{"compound": "Cl substituting for Co at the coincidence interface of Si-terminated CoSi2(111) with N-terminated wurtzite AlN(000-1)", "system": "substituting on the most compressed Co site, one solute atom per 1.10 nm², matched at 9:13 surface cells, rotated by 13.9°, AlN strained by 0.7% and 0.7%", "method": "r2SCAN", "remark": "not checked against measurements; an idealized interface, with no sites tried inside the AlN; may depend strongly on the coverage", "solute segregation energy, referenced to a substitutional site in bulk CoSi2 (negative values favour segregation) [eV]": -0.31}